Simulation summary

Crystal, System, Functional, Remark, O-Ge bond distance [Å], Surface–adsorbate O–Hf bond length [Å]
"OH/H-terminated Ge(100)-(2×1) (one of each per dimer, all OH on the same side of the dimer row)", "surface O atom (bonded to Ge, and to Hf of the adsorbate; 0.1 Å above the adsorbate-free surface's top heavy atom) beside reacted HfCp(NMe2)3 (turned into C11H24HfN3 (with H from the slab, on O)), surface coverage 0.78 nm⁻²", r2SCAN+rVV10, other products may be lower, 1.76, 1.97